Computed values

bare Cu(111) vs. methylated a-SiO$_2$ as a SiOCH model (2.8 nm⁻² Si-CH$_3$, 1.4 nm⁻² OH), initial uptake of pentakis(dimethylamido)tantalum after the inhibitor (dimethylamino)trimethylsilane (100 Pa; a layer with a one-molecule gap in each cell wherever it stays, which leaves SiOCH with none), precursor at 10 Pa | transition-state theory on optB88-vdW//r2SCAN+rVV10 (no better than guessing on published processes) (remark: r2SCAN+rVV10 missed its lab check on sticking probabilities; first steps on ideal surfaces, not a film's selectivity; one patch of a glass that a learned potential made; the slab may have a lower form; this approach missed its lab check on selectivity; uptake on Cu(111) may be too high) | orders of magnitude by which uptake on Cu(111) is faster than on SiOCH at 150 °C: 0.0 | orders of magnitude by which uptake on Cu(111) is faster than on SiOCH at 250 °C: -0.1 | orders of magnitude by which uptake on Cu(111) is faster than on SiOCH at 350 °C: -0.5